1. fluorite-type PrH2(111) on tetragonal AlInAs2(112) [zincblende (110)]: r2SCAN+rVV10 (remark: this method failed a lab check: work of separation) work of separation 1.34 J/m²